Computed values

hexagonal lanthanum sesquioxide / GW (G0W0@PBE) / calculated min. direct gap: 5.614 eV; vs lab value: La2O3 (C-form, Ia-3): optical gap 5.6 eV (film, onset of strong absorption, UV absorption edge)
trigonal ordered Ge0.25Si0.75C (P3m1), at the lattice parameters of PbSi3C4 / PBE / calculated min. direct gap: 3.208 eV
trigonal barium magnesium niobium oxide (P-3m1), -2.4% [0001] uniaxial strain / PBE0@PBE / calculated min. direct gap: 5.489 eV
tetragonal InSc2YN4 (I4/mmm) / PBE / calculated min. direct gap: 0.718 eV